Simulation summary

formula  case  method  remark  log10 of the site-normalized net reaction rate in s⁻¹ at 150 °C, with competing channels neglected  log10 of the site-normalized net reaction rate in s⁻¹ at 250 °C, with competing channels neglected  log10 of the site-normalized net reaction rate in s⁻¹ at 350 °C, with competing channels neglected
amorphous SiO2 surface with an OH density of 4.1 nm⁻²  reaction O-[C3H9Si]* + Ru(acac)2(CO)2 → O-Ru(acac)(CO)2* + [C3H9Si]acac (Ru(acac)2(CO)2 = bis(acetylacetonato)dicarbonylruthenium) at a full inhibitor layer of (dimethylamino)trimethylsilane (bound by SiMe3(NMe2) + H* → SiC3H9* + C2H7N; 2.8 per nm²), 1.45 nm² cell, gas at 10 Pa  transition-state theory on r2SCAN+rVV10  not checked against measurements; from a constrained structure, not a true saddle; one patch of a glass that a learned potential made; the final products' energy is unknown; the slab has a lower form; with estimated vibrations  -40.7  -33.7  -29.0